When a single nickel adatom on iridium (111) subjected to 3% in-plane biaxial compression is calculated with r²SCAN+rVV10, the shortest distance to an Ir atom at the most stable adsorption site is 2.43 Å, the adatom z coordinate at its ground-state site, with the clean surface's topmost atom at z = 0 is 1.93 Å, the Bader charge at the most stable site is 0.36 e, the adatom local spin magnetic moment, magnitude, by Hirshfeld analysis at the energetically most favorable site is 0.92 Bohr magnetons and the hcp−fcc hollow-site energy difference is 0.025 eV.